{"formula": "I4NaTl", "sg": "F222", "xc": "GGA-PBE", "mean atomic volume [Å3/atom]": 97.4}